lead tungstate (PbWO4) in I4_1/a, in the CaWO4 lattice
functional: TASK
theoretical minimum direct energy gap: 3.168 eV
experimental value: unstrained PbWO4 (scheelite, I41/a): band gap = 3.9 eV

C24H20ClNO2Te2 in P-1
functional: M08-SO
theoretical band-gap energy: 3.3 eV

molybdenum sesquisulfide (Mo2S3) in P2_1/m, +2.25% biaxial strain in (001), no Poisson relaxation
functional: r2SCAN
mean nearest-neighbor separation: 2.388 Å
shortest Mo–neighbor distance in the first coordination shell: 2.327 Å
d_max from Mo to its first coordination shell: 2.872 Å

CuGa2O6Si in P-6m2
functional: rev-vdW-DF2
volume per atom: 11 Å3/atom